Simulation summary

Task: estimate the non-SCC DFTB (tight binding) result for lonsdaleite (C) (P63/mmc) (-3% (10-10) biaxial strain).
Answer: energy relative to the unstrained structure 47.15 meV per atom and half-trace of the in-plane stress tensor (compression negative) -47.36 GPa

Task: estimate the SCAN result for Cr2OSe (P-4m2) (no spin) (remark: doubtful: it includes the strain energy of another functional's geometry).
Answer: energy referenced to the state obtained from a ferromagnetic (FM) initial guess 1322 meV per Cr atom